crystal; space group; theory; ΔE_f [eV atom⁻¹]; observed
NbI4Cl; I4; r2SCAN+rVV10; -0.68; -
RbScO2; R-3m; r2SCAN; -2.93; -
cubic Ti3Ni4Sb4; P-43m; PBE; -0.54; -
tetragonal Ag4Cu4O7; I-4m2; r2SCAN; -0.41; -
monoclinic AlHSe; C2/m; r2SCAN+rVV10; -0.57; -
Ra2SrTe6; I422; r2SCAN+rVV10; -1.34; -
tetragonal GdS2; P4/nmm; PBE; -1.70; -
YAl2; Fd-3m; r2SCAN; -0.58; formation enthalpy = -151 kJ/mol (298 K)
rhombohedral YPt5Bi; R-3m; r2SCAN; -0.59; -
orthorhombic Rb2KAgO2; Ibam; r2SCAN; -0.99; -
tetragonal PdHg; I41/amd; r2SCAN; -0.14; PdHg (P4/mmm): formation enthalpy = -11.3 kcal/mol
Cs3TlF6; Fm-3m; PBEsol; -2.42; -
orthorhombic CsCdSbTe2S; Cmc21; r2SCAN; -0.69; -
NpOF2; P63/mmc; r2SCAN+rVV10; -3.85; -
Ba2MgTeO6; Fm-3m; PBE; -2.25; -
rhombohedral Ba3Er4O9; R32; PBE; -3.21; -
hexagonal PtTeS; P63/mmc; r2SCAN+rVV10; -0.29; -
hexagonal CsTaS3; P63/mmc; HSEsol; -1.25; -
K2MnV4O12; P21/c; r2SCAN+U; -2.40; -
orthorhombic MgSnN2; Pna21; r2SCAN; -0.50; -
tetragonal KHfReO6; P4/nmm; r2SCAN; -2.46; -
tetragonal ordered K2W0.5Mo0.5TcO6; I41/amd; r2SCAN+rVV10; -2.16; -
TaNbSe; P4/nmm; r2SCAN+rVV10; -0.62; -
tetragonal NaMnGe; P4/nmm; r2SCAN; -0.18; -